the aqueous cleavage of the Si-N bond of Si(NH2)3-N(CH3)SiH3 (a cluster model of SiCN) by water, 3 further explicit waters, in pure water, associative path
functional: ωB97M-V/SMD//B3LYP-D4
remark: this method missed its lab check
Gibbs energy change ΔG for forming the prereaction complex from the separated reactants at 25 °C: 8.9 kJ/mol
TS2 free energy referenced to the free reactants (H-transfer step, T = 25 °C): 23.1 kJ/mol
relative Gibbs energy of the adduct INT2 (25 °C, separated reactants as zero): 1.3 kJ/mol
free-energy change at 25 °C on going from the isolated reactants to the third transition state (formation of the Si-O bond): 57.3 kJ/mol

an extra Ga atom in amorphous Ga2O3, mean over cells' lowest sites
functional: HSE06 on r2SCAN geometries
remark: not checked against measurements; a learned potential made the glass; charge or spin leaves the guest in some cells; an electronic state is unsure; a charge between them is left out, as it didn't stay on the guest
E(+/3+) - E<sub>VBM</sub>: 3.07 eV

monoclinic Ga<sub>2</sub>O<sub>3</sub>, complex formed by Ti at the Ga position and a vacancy on the Ga sublattice (TiGa–VGa), charge +1, spin 1/2, on the Ga site with 4 O at a mean 1.84 Å and the Ga site with 4 O at a mean 1.84 Å, about C2 symmetry, nucleus: Ga with 4 O at 1.82 to 1.87 Å, 3.53 Å from the atom with the most spin, mean of 2 alike
functional: HSE06
remark: the ground state is unsure; may be spin-contaminated
⁶⁹Ga nuclear quadrupole coupling eQV_zz/h: -24.2 MHz
asymmetry parameter of the electric-field-gradient (EFG) tensor: 0.41
N↑ − N↓ in the atom's Voronoi cell: 0.004 electrons
atomic s spin population ρ<sub>s</sub> (PAW sphere): 0.003 electrons
p-orbital spin population in the atom's PAW sphere: 0.006 electrons
d-orbital spin population in the atom's PAW sphere: -0.003 electrons

the reaction N(CH3)2* → CH3NCH2* + H* on Co/Si-terminated CoSi2(110)
functional: optB88-vdW//rev-vdW-DF2
remark: not checked against measurements
energy of reaction with all species adsorbed separately: 0.23 eV

diamond(100)-(2×1), with one H on each dimer atom, etch step (*C)2(*CH)CH + HF(g) → (*C)2CHF + *CH2 (HF breaking the C-C dimer bond), supercell cross-section 1.01 nm²
functional: r2SCAN+rVV10
remark: not checked against measurements
reactant adsorption energy (negative if bound): -0.18 eV
product energy minus the sum of the isolated reactant energies: 1.40 eV

SiO<sub>2</sub>-on-silicon system with (110) substrate orientation, Si dangling bond (backed by two O and one Si) with added OH (charge 0; 1.6 Å into the amorphous SiO2 from the interface; nearest its centre are O at 0.5 Å, H at 1.0 Å and Si at 1.3 Å) in a stack
functional: PBEsol on HSE06 geometries
remark: atoms' shifts narrowly missed their lab check; one small model of the interface
O 1s ΔBE due to the defect (initial state, single atom, r = 3.2 Å from the defect centre): -0.09 eV
Si 2p ΔBE due to the defect (initial state, single atom, r = 3.3 Å from the defect centre): 0.07 eV
Si 2p ΔBE due to the defect (initial state, single atom, r = 3.4 Å from the defect centre): 0.01 eV
O 1s ΔBE due to the defect (initial state, single atom, r = 3.4 Å from the defect centre): 0.01 eV
O 1s ΔBE due to the defect (initial state, single atom, r = 3.6 Å from the defect centre): -0.09 eV
Si 2p ΔBE due to the defect (initial state, single atom, r = 3.6 Å from the defect centre): 0.01 eV

*CH<sub>3</sub>N(CH<sub>2</sub>)CH<sub>3</sub> → *CH<sub>3</sub>N(CH<sub>2</sub>)CH<sub>2</sub> + *H on NiAl(100) (Al-terminated)
functional: optB88-vdW//rev-vdW-DF2
remark: not checked against measurements
energy of reaction with all species adsorbed separately: -0.71 eV

wurtzite AlN [P6<sub>3</sub>mc, no. 186], complex formed by Mg at the Al position and Sc at the Al position (MgAl–ScAl), charge 0, spin 1/2, about Cs symmetry, nucleus: Sc with 4 N at 2.04 to 2.05 Å, part of the defect, 4.98 Å from the atom with the most spin
functional: PBEsol on HSE06 geometries
N↑ − N↓ in the atom's Voronoi cell: 0.011 electrons

layered hexagonal (held flat) GaN with Ca on 4.17% of the cation sites and Sn on 4.17% of the cation sites, stress-free, one quasi-random Ga44Ca2Sn2N48 cell
functional: r2SCAN+rVV10
effective coordination number around N: 3.5
d<sub>mean</sub>(N), bond length: 1.957 Å

a shorted capacitor of wurtzite AlN (0001) between Pt(111) electrodes, 8 cation planes thick, fcc Pt strained to fit the film, abrupt single-domain model, with 1/3 H added for each outermost cation at its top interface, at the top electrode
functional: r2SCAN+rVV10
remark: this method missed its lab check; an electrode reconstructed; includes any change in the interface's bonding
Φ<sub>n</sub>(P away from electrode) − Φ<sub>n</sub>(P toward electrode): -0.02 eV
λ<sub>eff</sub>: -0.001 Å

amorphous 10:1:1 indium-gallium-zinc oxide, O atom (neighbours Ga at 2.00 Å (which has 5 O), In at 2.09 Å (5 O), In at 2.15 Å (5 O), In at 2.36 Å (6 O)), defect-free, melt-quenched sample 6, broadened by 1 eV, energy scale aligned to the experimental peak of ZnO
functional: r2SCAN with half a core hole
remark: not checked against measurements; a learned potential made the glass
absolute height of the 1st of 2 peaks in the oxygen K-edge absorption spectrum: 1.10 Mb
peak absorption cross section at the oxygen K edge (2nd peak out of 2): 0.99 Mb

inward migration of S at Si-terminated MnP-type RhSi(011), b<a<c, 1.3 S/nm², from the preferred site on the surface down to the preferred site no deeper than 2.15 Å
functional: RPBE + harmonic transition-state theory on rescaled rev-vdW-DF2 geometries and vibrations
remark: not checked against measurements; rough, as the saddle is mainly a motion of other atoms; the saddle leads to a state with a displaced host atom
common logarithm of the first-order rate constant (s⁻¹) at 200 °C: -28.5
common logarithm of the first-order rate constant (s⁻¹) at 300 °C: -21.3
common logarithm of the first-order rate constant (s⁻¹) at 400 °C: -16.3

wurtzite AlN(0001) film sandwiched between Ti-terminated TiN(111) electrodes under short-circuit conditions, 8 cation planes thick, rock-salt TiN strained to fit the film, abrupt single-domain model, with 1/3 N removed for each outermost cation at its top interface, at the top electrode
functional: TASK on r2SCAN+rVV10 geometries
remark: the same calculation in r2SCAN+rVV10 missed its lab check; sensitive to spin; includes any change in the interface's bonding
Φ<sub>n</sub>(P away from electrode) − Φ<sub>n</sub>(P toward electrode): -0.79 eV

wurtzite CdS (P63mc) with Cl on 1.39% of the S sites (2.8×10²⁰ cm⁻³), periodic array of neutral dopants, at the undoped r2SCAN+rVV10 lattice, no spin-orbit coupling
functional: r2SCAN
remark: the same calculation in HSE06 missed its lab check
Fermi level relative to the valence band maximum: 2.315 eV
optical band gap widening: 0.746 eV
optical (conductivity) effective mass of electrons: 0.307 m_e
bare plasma frequency ω<sub>p</sub>: 1.12 eV

the reaction Si2Cl6* → SiCl2SiCl3* + Cl* on Si-terminated IrSi(011) (axes b < a < c) precovered with 5.1 F per nm², 1.57 nm² cell
functional: harmonic transition-state theory on RPBE//rev-vdW-DF2
remark: the saddle has no imaginary mode on a rigid slab; may be too fast, as any rise to the separated fragments isn't counted; the reactant is unbound in this method, so this means little
base-10 logarithm of the forward reaction rate constant in s⁻¹ at 200 °C: -13.6
base-10 logarithm of the forward reaction rate constant in s⁻¹ at 300 °C: -9.2
base-10 logarithm of the forward reaction rate constant in s⁻¹ at 400 °C: -6.1

H/Ge(100)-(2×1) with H-Ge-Ge-H dimers, etch step (*Ge)2(*GeH)GeF + F2(g) → (*Ge)(*GeH)GeF2 + *GeF (F2 breaking the Ge-Ge back bond), supercell cross-section 1.28 nm²
functional: HSE06-D3(BJ)//r2SCAN+rVV10
remark: its k-points omit Γ, so the gap may be too wide
theoretical initial thin-slab band gap including surface states: 1.75 eV
energy of the highest occupied state of the initial slab, referenced to vacuum: -5.41 eV
pre-reaction lowest unoccupied energy level of the slab with respect to vacuum: -3.66 eV
theoretical band gap E<sub>g</sub> of the thin slab after reaction (surface states included, any gas-phase product removed): 1.80 eV
highest occupied eigenvalue of the reacted slab, referenced to the vacuum level, with no gas-phase products present: -5.80 eV
vacuum-referenced energy of the slab's lowest unoccupied state after reaction and desorption of any volatile product: -4.00 eV